Calculated properties

According to r²SCAN, cubic Sc2CoIr in Fm-3m has a calculated band gap Eg of 0.00 eV.